Calculated properties

RPBE//rev-vdW-DF2 gives Ni(CH$_{2}$CHCH$_{2}$)$_{2}$ adsorbed on the CH$_{3}$-precovered (5.2 nm⁻²), Ni/Si-terminated NiSi(111) surface (1.16 nm² surface supercell) (remark: the same calculation in rev-vdW-DF2 missed its lab check on clean surfaces) an adsorbate binding energy (negative = attractive) of 0.35 eV.

r²SCAN gives a Zn atom (neighbours O at 1.92, 1.99 and 2.04 Å; nearest metal Ga at 2.54 Å; 1.7 Å from the defect) at an O vacancy with one H 2.5 Å away (charge 0; as H on metal; the missing O was bonded to 1 Ga and 2 Zn; the metals nearest to the vacant site are Ga at 1.6 Å, Zn at 1.7 Å, Zn at 2.3 Å, Ga at 3.2 Å and Ga at 3.4 Å) in amorphous gallium zinc oxide with an atomic Ga:Zn ratio of 1:1 (remark: not checked against measurements; a learned potential made the glass; the isotropic part lacks core polarization; this form is never the stable one in HSE06) a ⁶⁷Zn Fermi contact coupling constant of 363 MHz, a ⁶⁷Zn HFC tensor principal value of least magnitude of 348 MHz, a ⁶⁷Zn hyperfine coupling A$_{yy}$ (intermediate-magnitude principal value) of 352 MHz and a largest-magnitude principal value of the ⁶⁷Zn hyperfine tensor of 388 MHz.

r²SCAN predicts that Be$_{\mathrm{In}}$-O$_{\mathrm{P}}$ in InP (charge +2, Cs symmetry, local vibrational mode: the highest of 8 found about its light atoms, shared by the defect's Be and O) has a harmonic ¹⁶O → ¹⁸O isotope shift for the defect O atom of -32.4 cm⁻¹.

HSE06 (relaxed in HSE06) gives interstitial H in amorphous In-W oxide (In:W = 5:1) (165-atom sample no. 1, Fermi level at the conduction band minimum, against ½H2) (remark: a learned potential made the glass; not checked against measurements; includes a lasting rearrangement of the glass) a defect formation energy at the lowest-energy site (q = -1, OH beside two trapped electrons) of -0.64 eV.

ωB97X-D3(BJ) gives the gas-phase oxygen transfer TaHCp2 + N2O → TaH(O)Cp2 + N2 an activation entropy at 298 K and 1 bar relative to the separated reactants on the singlet surface of -175.6 J/(mol K) and a zero-point energy correction to the activation enthalpy from separated reactants (singlet pathway) of 3.9 kJ mol⁻¹.

rev-vdW-DF2 with spin-orbit coupling gives a vertical stack of monolayer PtS$_{2}$ (top) and polar monolayer CuGaP$_{2}$Se$_{6}$ (bottom) (√3×√3 overlayer rotated by 30° on a 1×1 polar layer strained to match it, the polar layer's out-of-plane polarization pointing into PtS$_{2}$, which sits on the side holding the Cu) (remark: not checked against measurements; the polarity is only the starting one, as the polar layer doesn't keep both) an E$_{VBM}$ referred to the vacuum level above, at K after zone folding into the supercell BZ of -5.477 eV, a layer-projected weight of the valence band maximum (VBM) on layer 1 from the bottom of 98 %, a layer-projected weight of the valence band maximum (VBM) on layer 2 from the bottom of 2 %, a conduction band minimum relative to the vacuum above (at K in the supercell's folded zone) of -4.881 eV, a projected weight of the lowest-energy conduction band state on layer 1 from the bottom of 88 % and a projected weight of the lowest-energy conduction band state on layer 2 from the bottom of 12 %.

LAK on r²SCAN geometries predicts that an In atom (bonded to 5 O; to 6 O without the defect; 2.30 Å from the defect) at an O vacancy with one H 2.7 Å away (charge -1; as H on metal; the missing O was bonded to 1 In and 2 Ga; the metals nearest to the vacant site are Ga at 0.8 Å, In at 2.3 Å, Ga at 2.8 Å, Ga at 3.2 Å and Ga at 3.5 Å) in amorphous In-Ga oxide (In:Ga = 1:2) (remark: such values missed their lab check, which had only other elements; a learned potential made the glass; metals trap two of the electrons, and in HSE06 such forms are almost never as stable as charge +1; the sign means little, as η is near 1) has a ¹¹⁵In quadrupole coupling C_Q (eQV_zz/h) of 160 MHz.

HISS + transition-state theory with a kT/h prefactor gives O vacancy near the amorphous La$_{2}$O$_{3}$/amorphous SiO$_{2}$ interface (1.2 Å into the amorphous SiO2 from interface 1, total charge 0, reaction: Si-Si + HF → Si-F + H-Si) (remark: one path at one site in one model; may include a change elsewhere in the stack; the products have a lower arrangement; not checked against measurements) a log10(k$_{reverse}$ [s⁻¹]) at 125 °C, incl. ZPE of -25.0 and a log10(k$_{reverse}$ [s⁻¹]) at 400 °C, incl. ZPE of -9.3.